Calculated properties

aqueous ligand-exchange step [As(C2H4NO2)(OH)5]⁻ + C2H5NO2 = [AsO(C2H4NO2)2(OH)2]⁻ + 2 H2O, ligand, in any protonation state: glycinate by ωB97M-V/SMD//B3LYP-D4 with 12 explicit outer waters (remark: not checked against measurements, and ωB97M-V/SMD's mean absolute error on binding constants is 2.5 log units) => log10(K_eq) at T = 25 °C -7.7, standard Gibbs free energy of reaction at 25 °C 43.8 kJ mol⁻¹